Calculated properties

Task: estimate the HSE06 result for BaSrZn4 (space group P6/mmm).
Answer: theoretical electronic band gap 0.00 eV

Q: What does r2SCAN give for Au4 Cr1 (space group No. 12)?
A: The theoretical electronic band gap is 0.00 eV.

Q: What does vdW-DF-C09 give for 1T-PdSe2 (space group P-3m1) (at 4 GPa) (remark: doubtful: the k-mesh, or the interpolation on it, may be too coarse)?
A: The minimum optical phonon frequency ω_min at the Γ point (imaginary modes negative) is 126.4 1/cm.

Q: What does r2SCAN+D3(BJ) give for CsRbKBi (space group F-43m)?
A: The mean atomic volume is 43.1 Å^3/atom.

Q: What does SevenNet-l3i5 (machine-learned potential) give for CaTl2Br4 (space group C2/m)?
A: The K0 is 14 GPa.

Task: estimate the MS2 result for frankdicksonite (barium fluoride) (relaxed from the fluorite structure) (remark: doubtful: it includes the strain energy of another functional's geometry).
Answer: enthalpy of formation -3.82 eV atom⁻¹
Measurements on it find a formation enthalpy of -1207.1 kJ/mol (298 K).

Q: What does r2SCAN+SOC give for Al1 Ni2 Pd1 (space group No. 123) (at a pressure of 5 GPa)?
A: The magnetic moment is 0.20 μ_B/atom.

Task: estimate the PET-OMAD-S (machine-learned potential) result for GaAl3Sb3As (space group Pm).
Answer: mean atomic volume 27.4 Å^3/atom